Calculated properties

crystal, theory, remark, reaction energy at infinite separation of the adsorbed species [eV]
adsorbate reaction HF* + O* ⟶ OH* + F* on the (100) surface of rhodium, optB88-vdW//rev-vdW-DF2, not checked against measurements, -0.54